Computed values

r²SCAN0 run on CaHgI2 (R-3m), +3% biaxial strain in the (11-20) plane finished: theoretical band-gap energy = 5.17 eV
r2SCAN run on PtCo3Si4 (R3) finished: density of states within about 0.2 eV of the Fermi energy = 0.424 states/eV per atom, Voigt–Reuss–Hill shear modulus = 88.45 GPa, polycrystalline Young's modulus (Hill) = 235.9 GPa, elastic stiffness constant C11 = 356.0 GPa, elastic stiffness constant C12 = 173.1 GPa, elastic stiffness constant C13 = 171.1 GPa
HSE06 run on tetragonal Cd3S2Te (I-4m2) finished: theoretical band-gap energy = 1.42 eV
PBEsol run on rhombohedral Al2Ga3P2Sb3 (R3m), keeping the Ga3Al2As2Sb3 lattice finished: minimum optical phonon frequency ω_min at the Γ point (imaginary modes negative) = 35.95 cm-1